{"compound": "As2 B4 P1 Sb1", "space_group": "Cm", "system": "(010) face, 5.1 Å film", "method": "r²SCAN", "specific surface energy [J m⁻²]": 1.5}
{"compound": "MnP-type PdSi", "system": "germanium at the silicon position, 1 in 16", "method": "GGA-PBEsol", "N(E) within ~0.4 eV of E_F [states/eV per atom]": 0.275}
{"compound": "C1 Fe2", "system": "thin (010)-oriented layer, about 10 Å thick, with Mn for the outermost Fe", "method": "r²SCAN", "N(E) within ~0.2 eV of E_F [states/eV per atom]": 0.495, "degree of spin polarisation around E_F [%]": -19.72, "highest spin magnetic moment among all atomic sites [μB]": 3.879}
{"compound": "Mo1 Se8 Ti1 W2", "space_group": "Pmm2", "system": "bismuth at the selenium position (next to 1 Mo and 2 W), 1 in 16", "method": "rVV10", "substitutional energy [eV]": 2.1}
{"compound": "Hf4 Ni1 Si1", "space_group": "P4/mcc", "system": "neutral antisite hafnium on the nickel sublattice, 24-atom cell", "method": "r2SCAN+rVV10", "N(E) within ~0.4 eV of E_F [states/eV per atom]": 0.863}
{"compound": "Hf1 O8 Si1 Sn2", "space_group": "Immm", "method": "GGA-PBEsol", "Debye temperature (elastic) [K]": 542.6}
{"compound": "Ga3 Rh2 Ru1", "space_group": "P4/mmm", "system": "(110) face, 8.5 Å film", "method": "GGA-PBEsol", "E_vac − E_F [eV]": 4.9}
{"compound": "Hf1 S1", "space_group": "I4_1md", "system": "(100) face, 11.8 Å film", "method": "GGA-PBEsol", "ionization energy [eV]": 4.3}
{"compound": "Ag1 Cu6 Ge1", "space_group": "Amm2", "method": "BEEF-vdW", "N(E) within ~0.4 eV of E_F [states/eV per atom]": 0.273}
{"compound": "Al1 P1 S1 Zn1", "space_group": "R3m", "system": "(11-20) face, 9.6 Å film", "method": "r²SCAN", "ionization energy [eV]": 6.1}
{"compound": "As1 In4 P2 Sb1", "space_group": "Pmm2", "system": "oxygen at the phosphorus position (site 3 of 3), 1 in 8", "method": "vdW-DF2", "remark": "doubtful: it includes the strain energy of another functional's geometry", "substitutional energy [eV]": -1.6}
{"compound": "Ga3 Re1", "space_group": "P4_2/mnm", "method": "SevenNet-l3i5 (machine-learned potential)", "ΔE_f [eV per atom]": -0.1}
{"compound": "As1 Sb5", "space_group": "Cm", "method": "r2SCAN+D3(BJ)", "theoretical density [g/cm3]": 5.987, "mean nearest-neighbour distance [Å]": 2.772, "lattice parameter a [Å]": 12.10, "unit cell dimension b [Å]": 4.108, "c lattice constant [Å]": 8.741, "conventional unit-cell parameter β [degrees]": 119.2}
{"compound": "Mg1 Ru2 Sn2", "space_group": "P4/mbm", "system": "(100) face, 3.7 Å film", "method": "r2SCAN+SOC", "remark": "doubtful: it includes the strain energy of another functional's geometry", "specific surface energy [J m⁻²]": 1.7}
{"compound": "In1 La2 Pd4 Zn3", "space_group": "P-4m2", "system": "neutral missing palladium atom (site 2 of 3), 30-atom cell, from the pure elements", "method": "vdW-DF", "remark": "doubtful: it includes the strain energy of another functional's geometry", "E_form [eV]": 0.7}
{"compound": "Sb3 Se4", "space_group": "R-3m", "system": "phosphorus at the selenium position (3-fold site), 1 in 16", "method": "r2SCAN+D3(BJ)", "lattice parameter a [Å]": 4.122, "c lattice constant [Å]": 38.62, "mean distance between the dopant and its 3 nearest neighbours [Å]": 2.598, "relative change in volume per atom [%]": -0.139}
{"compound": "Co1 In1 Ni1 Sb1", "space_group": "P2_1", "system": "(001) face, 15.3 Å film", "method": "GGA-PBEsol", "N(E) within ~0.2 eV of E_F [states/eV per atom]": 0.657}
{"compound": "Ag1 S4 Zr2", "space_group": "I4_1/amd", "method": "GGA-PBEsol", "N(E) within ~0.4 eV of E_F [states/eV per atom]": 0.388}
{"compound": "beta-Cu2V2O7", "space_group": "C2/c", "method": "MACE-MPA-0 (machine-learned potential)", "remark": "not the ground state", "polycrystalline shear modulus in the Voigt-Reuss-Hill approximation [GPa]": 22.60, "E_Hill [GPa]": 56.12, "ν_H": 0.242, "speed of sound (longitudinal, polycrystalline) [km/s]": 4.312, "transverse sound velocity v_t of the polycrystalline aggregate [km/s]": 2.517, "Debye temperature (elastic) [K]": 341.4}
{"compound": "Ru1 Si1 Y1", "space_group": "Pnma", "system": "(010) face, 8.6 Å film", "method": "DFT-LDA", "N(E) within ~0.2 eV of E_F [states/eV per atom]": 0.750}
{"compound": "Fe1 P1 Re1", "space_group": "Pnma", "system": "(010) face, 5.6 Å film", "method": "TM", "E_vac − E_F [eV]": 5.0}
{"compound": "RaAs2O6", "space_group": "P-31m", "method": "HSE", "theoretical E_gap [eV]": 5.2}
{"compound": "Zr4NiGa", "space_group": "I422", "method": "DFT-LDA", "N(E) within ~0.4 eV of E_F [states/eV per atom]": 1.169}
{"compound": "Hf1 Mo1 N4 Ti2", "space_group": "P-3m1", "system": "(11-20) face, 5.9 Å film", "method": "HSE", "remark": "doubtful: the cells may differ in a second way, such as a distortion that only some of them made, so their differences needn't come from the stated change", "N(E) within ~0.2 eV of E_F [states/eV per atom]": 0.287}
{"compound": "Ni1 O5 Ti2", "space_group": "Cmcm", "system": "(001) face, 14.8 Å film", "method": "HSE", "electron affinity [eV]": 2.9}
{"compound": "Hf3Ni2Ge3", "space_group": "Cmcm", "method": "r²SCAN", "N(E) within ~0.4 eV of E_F [states/eV per atom]": 0.502}
{"compound": "Mo4 Sc3", "space_group": "I4/mmm", "system": "(100) face, 6.3 Å film", "method": "GGA-PBEsol", "specific surface energy [J m⁻²]": 2.3}
{"compound": "Sr2As", "space_group": "I4/mmm", "system": "(100) surface, 9.5 Å film", "method": "HSEsol", "theoretical E_gap [eV]": 0.0}
{"compound": "Co1 In5 Yb1", "space_group": "P4/mmm", "system": "tin at the indium position (12-fold site), 1 in 20", "method": "HSE", "substitutional energy [eV]": -0.1}
{"compound": "F6 Na1 Re1", "space_group": "Fm-3m", "system": "(110) face, 8.9 Å film", "method": "r²SCAN", "mean nearest-neighbour distance [Å]": 1.928, "slab thickness between the outermost nuclei [Å]": 8.528, "separation of the closest pair of atoms [Å]": 1.845}
{"compound": "Pt5 W1", "space_group": "Cmmm", "system": "(100) face, 3.9 Å film", "method": "HSE", "N(E) within ~0.2 eV of E_F [states/eV per atom]": 0.500}
{"compound": "Al1 As1 Ga1 Sb1", "space_group": "Pmm2", "system": "(100) face, 10.5 Å film", "method": "r2SCAN+rVV10+SOC", "remark": "doubtful: it includes the strain energy of another functional's geometry", "specific surface energy [J m⁻²]": 0.8}